compound & symmetry & case & functional & remark & result \\
\hline
Sr2MnPt7P3 & F222 & - & DFT-r2SCAN & - & lattice parameter a 5.783 Å; cell parameter along the b axis 5.801 Å; unit-cell edge length c 27.05 Å \\
Hf4InC2Sb & P-6m2 & (11-20) surface, 6.7 Å film & DFT-HSE06 & - & density of states within about 0.2 eV of the Fermi energy 0.350 states/eV per atom \\
RhAl4Ge & I41/amd & (110) surface, 8.4 Å film & SCAN+rVV10 & doubtful: it includes the strain energy of another functional's geometry & surface energy per unit area 1.45 J/m2 \\
Sr2HfS4 & Pbam & (100) surface, 18.2 Å film & rev-vdW-DF2 & - & electron affinity (EA) 3.90 eV \\
O3Sr2Zn & No. 15 & - & DFT-HSE06 & - & ΔEf -2.37 eV per atom \\
ordered WSe1.5Te0.5 & - & S on the Se site (site 1 of 3) in a sheet, dopant: S, 5.56% & HSE03 & doubtful: the step to a band edge, which was taken from another method's bands, may not hold here & calculated max. energy gap near EF 0.279 eV \\
AgSe2Tm & No. 19 & - & DFT-HSE06 & - & total magnetic moment per atom 0.50 μB/atom \\
Cs2AgAuF6 & I4/mmm & - & AM05 & - & CBM effective mass 1.28 m₀ \\
Fe2Te & P-3m1 & sheet, 1 layer & r²SCAN+SOC & - & total magnetic moment per atom 1.74 μB/atom \\
ordered Mg0.5Zn1.5LaIn2 & No. 21 & Cd on the In site (site 2 of 3), 1-in-12 replacement & DFT-r2SCAN & - & energy of substitution 0.27 eV \\
La2W2O9 & P-1 & Sn substituting for W (6-fold site), 1 in 4 & DFT-r2SCAN & - & net spin magnetization integrated over the cell 2 Bohr magnetons; largest on-site spin moment 0.651 Bohr magnetons \\
As2BeK2Rb2 & No. 166 & (11-20) face, 5.7-Å-thick slab & DFT-PBEsol & - & electron affinity (EA) 1.38 eV \\
At3KRb2 & No. 164 & (11-20) face, 10.4-Å-thick slab & DFT-HSE06 & - & surface energy per unit area 0.15 J/m2 \\
S6Se2Sn3Ti & No. 156 & neutral Li interstitial, 36-atom supercell & HSE06+D3(BJ) & - & calculated max. energy gap near EF 0.727 eV; calculated occupied-unoccupied gap 0.000 eV \\
copper diphosphide & No. 14 & (001) face, 3.4-Å-thick slab & PBEsol+D3(BJ) & doubtful: it includes the strain energy of another functional's geometry & surface energy per unit area 1.44 J/m2 \\
1T-tantalum disulphide & - & - & HSE06+D3(BJ) & - & density of states within about 0.4 eV of the Fermi energy 0.341 states/eV per atom \\
AsBi2LaTeY3 & No. 12 & - & DFT-PBEsol & - & atomic volume 29.3 A^3/atom \\
ordered Hf1.5Ti0.5MoC2N & No. 5 & - & DFT-r2SCAN & - & average bond length from Hf to its 6 closest atoms 2.247 Å; average bond length from Ti to its 6 closest atoms 2.193 Å \\
As3Rb2 & No. 69 & neutral Cu interstitial, supercell size: 30 atoms, chemical potential limit: Rb-rich & DFT (LDA) & doubtful: it includes the strain energy of another functional's geometry & defect formation enthalpy ΔHf 1.14 eV \\
Co3NiS4Se4 & No. 12 & - & r²SCAN+rVV10 & - & ΔEf -0.40 eV per atom \\
Ni4ZrTi3 & I4/mmm & - & EAM (force field) & doubtful & compression modulus 133 GPa \\
AuC2K & No. 123 & (110) face, 9.0-Å-thick slab & DFT-r2SCAN & - & IP 4.95 eV \\
PTe2Y3 & No. 164 & (10-10) face, 3.6-Å-thick slab & r²SCAN+SOC & - & surface energy per unit area 0.98 J/m2 \\
ordered Hf2Te0.25Se0.25S0.5 & No. 44 & - & MS-B86bl & - & density of states within about 0.4 eV of the Fermi energy 0.423 states/eV per atom \\